Crystal  Space group  Functional  Result
W<sub>6</sub>Mo  No. 139  SevenNet-l3i5 (machine-learned potential)  shear modulus (VRH average) 84.93 GPa; polycrystalline Young's modulus (Hill) 233.7 GPa; second-order elastic constant C<sub>11</sub> 437.6 GPa; second-order elastic constant C<sub>12</sub> 251.8 GPa; second-order elastic constant C<sub>13</sub> 252.4 GPa; second-order elastic constant C<sub>33</sub> 437.4 GPa
TiNbCo<sub>16</sub>  No. 12  PBEsol+DMFT  largest persistent d-electron local moment in the paramagnet 0.645 μB; highest instantaneous on-site magnetic moment of the d electrons 1.739 μB; mass enhancement factor 2.013